Computed values

| crystal | space group | theory | atomic volume [A^3/atom] |
|---|---|---|---|
| Au3Te6BrCl2 | P1 | DFT-PBEsol | 28.3 |
| Co5Al4Pb | #123 | DFT-PBEsol | 12.4 |
| HfTa2VO8 | #21 | MACE-MPA-0 (machine-learned potential) | 13.5 |
| SrPtBr6 | #166 | PET-OMat-S+D3(BJ) (machine-learned potential) | 33.0 |